First-principles data

| crystal | case | method | remark | result |
|---|---|---|---|---|
| a free-standing (110) film of 4 cation layers cut from tetragonal (P42/nmc) HfO2 | indexed on a 3.6 × 3.6 × 5.2 Å cell, with 2 H2O taken up on each face per 26 Å² cell | one-shot HSE06 on r2SCAN+rVV10 orbitals and geometries | this method missed its lab check; sensitive to the arrangement of H; the k-mesh can miss a band edge | IE from the bulk valence band edge (two-face mean) 6.54 eV |
| freestanding (110)-oriented nonpolar Pbcn ZrO2 thin film with a thickness of 4 cation layers | indexed on a 5.0 × 5.6 × 5.2 Å cell, with 2 H2O taken up on each face per 39 Å² cell | r2SCAN+rVV10 | the same calculation in HSE06 missed its lab check; the Pbcn crystal isn't quite a minimum; it may have no barrier to the lower form; sensitive to the arrangement of H; only metastable; the k-mesh can miss a band edge | IE from the bulk valence band edge (two-face mean) 6.94 eV |
| freestanding (011)-oriented Hf0.5Zr0.5O2 thin film 6 cation layers thick, cut from the ferroelectric orthorhombic Pca2_1 phase | polar axis c, Hf and Zr in alternate planes, bare | one-shot HSE06 on r2SCAN+rVV10 orbitals and geometries | not checked against measurements; it may have no barrier to the lower form; only metastable; the k-mesh can miss a band edge | ionisation energy of the positively polarised face 6.44 eV; E_vac − E_VBM at the negative polar surface 7.12 eV; E_vac − E_CBM at the positive polar face 1.85 eV; electron affinity of the negative polar surface 2.53 eV; theoretical E_gap (counting any surface states) 4.59 eV |